{"compound": "Al2S3", "space_group": "R-3c", "system": "(0001) surface, 5.4 Å film", "method": "r²SCAN", "computed band gap [eV]": 2.39, "experimental value": "bulk Al2S3 (wurtzite): band gap = 4.1 eV (298 K)"}
{"compound": "HfSnO4", "space_group": "Cmmm", "system": "(100) surface, 13.4 Å film", "method": "LDA", "ionization energy [eV]": 7.81}
{"compound": "Sn2SiGeO8", "space_group": "P1", "method": "MACE-MPA-0+D3(BJ) (machine-learned potential)", "remark": "doubtful: the cell and its end members may not have kept one structure", "energy of mixing from SnSiO4 and SnGeO4 in the P21 structure [meV/atom]": 47.43}
{"compound": "MgZnCd6S3Se5", "space_group": "Cm", "method": "PET-OMat-S (machine-learned potential)", "shear modulus (Hill average) [GPa]": 17.09, "Young's modulus (Hill average) [GPa]": 45.92, "highest zone-centre vibration of the computed cell [cm⁻¹]": 330.0, "energy of mixing from Mg2Cd6S3Se5 and Zn2Cd6S3Se5 in the Cm structure [meV/atom]": -0.309, "Poisson's ratio (Hill average)": 0.344, "longitudinal speed of sound in a polycrystal [km/s]": 3.876}
{"compound": "GaAl2As3", "space_group": "Imm2", "system": "(010) surface, 6.1 Å film", "method": "r²SCAN", "ionization energy [eV]": 5.43}
{"compound": "rock-salt YSb (001)", "system": "slab thickness = 15.3 Å", "method": "GGA-PBEsol", "density of states within about 0.2 eV of the Fermi level [states/eV per atom]": 0.131}
{"compound": "ordered MgSe0.5Te0.5", "space_group": "Pmn21", "system": "Sb on the Te site, on 1 of 8 sublattice sites", "method": "mBJ", "net spin moment of the cell [μB]": 1, "largest spin moment on one atom [μB]": 0.285}
{"compound": "WMoN2", "space_group": "P-3m1", "system": "Hf substituting for W, 1 in 9", "method": "BLYP", "remark": "doubtful: it includes the strain energy of another functional's geometry", "substitution energy [eV]": -2.69}
{"compound": "W2AlN", "space_group": "P63/mmc", "method": "PET-MAD-S 1.6 (machine-learned potential)", "remark": "without LO-TO splitting", "top optical phonon [cm-1]": 599}
{"compound": "CeAgSb2 (100)", "space_group": "P4/nmm", "system": "slab thickness = 8.7 Å", "method": "r²SCAN", "remark": "doubtful", "work function [eV]": 4.05}
{"compound": "AlAs (110)", "system": "slab thickness = 22.3 Å", "method": "HSE06@PBE", "electron affinity [eV]": 4.09, "experimental value": "AlAs (F-43m): electron affinity = 3.5 eV (approximate value)"}
{"compound": "NaPt3B", "space_group": "P6/mmm", "system": "Se substituting for B, 16.7% Se", "method": "rev-vdW-DF2", "density of states within about 0.4 eV of the Fermi level [states/eV per atom]": 0.301}